Calculated properties

Q: What does r2SCAN+rVV10 give for a (110) slab of Hg4TeSe2S (I-42m)?
A: The surface energy σ is 0.31 J/m2.

Task: estimate the r2SCAN result for the (01-15) surface of ZnMoO2 (R-3m) (remark: perhaps lowered by a distortion).
Answer: surface energy σ 0.37 J/m2

Q: What does r2SCAN give for a (101) slab of LuPt2Si2 (I4/mmm)?
A: The surface energy σ is 1.39 J/m2.

Q: What does PBEsol give for a (10-12) slab of HfTiAl (P63/mmc)?
A: The surface energy σ is 1.98 J/m2.

Task: estimate the r2SCAN result for a (101) slab of NaIrIn5 (P4/mmm).
Answer: surface energy σ 0.61 J/m2

Q: What does PBEsol give for a (20-23) slab of La2NiP2 (P63/mmc) (no spin)?
A: The surface energy σ is 1.20 J/m2.

Q: What does r2SCAN give for a (111) slab of CaCu2SiTeSe3 (Cm)?
A: The surface energy σ is 0.40 J/m2.

Q: What does r2SCAN+rVV10 give for a (01-12) slab of 1T-germanium diiodide?
A: The surface energy σ is 0.20 J/m2.

Q: What does r2SCAN give for a (108) slab of AgAsO2 (Pbca)?
A: The surface energy σ is 0.14 J/m2.

Task: estimate the r2SCAN result for a (10-13) slab of FeCo3Al2 (P-3m1).
Answer: surface energy σ 2.55 J/m2

Q: What does r2SCAN give for a (001) slab of Mg5NiPt6 (Immm)?
A: The surface energy σ is 1.59 J/m2.

Q: What does PBEsol give for a (111) slab of Nb5Ge4 (Pnma)?
A: The surface energy σ is 1.75 J/m2.

Q: What does r2SCAN+D4 give for a (201) slab of α-germanium monoselenide (Pnma)?
A: The surface energy σ is 0.31 J/m2.

Task: estimate the r2SCAN+rVV10 result for a (101) slab of chalcopyrite cadmium tin arsenide (I-42d).
Answer: surface energy σ 0.69 J/m2

Task: estimate the PBEsol result for a (10-13) slab of HgBi2 (P-3m1).
Answer: surface energy σ 0.39 J/m2

Q: What does r2SCAN give for a (100) slab of V6AlGe (Pm-3)?
A: The surface energy σ is 2.21 J/m2.